Formula	Space group	System	Theory	Remark	Result
Ta3W2C5	C2/m	-	MS2	doubtful: it includes the strain energy of another functional's geometry	energy of formation -0.2 eV/atom
ordered Rb0.5Li0.5Ge	Imm2	-	GGA-PBEsol	-	density 2.522 g/cm³; mean distance to the nearest neighbour 2.689 Å; lattice constant a 4.753 Å; lattice constant b 8.794 Å; lattice constant c 7.488 Å; mean distance from the Rb site to its 8 nearest neighbours 3.667 Å
spinel nickel cobalt sulfide	-	+1.5% uniaxial strain along [001]	GGA-PBEsol	-	volume 14 Å³/atom
PbSnO2	Cmc21	+1.5% biaxial strain in the (001) plane	HSE06@PBE	-	computed smallest direct gap 2.464 eV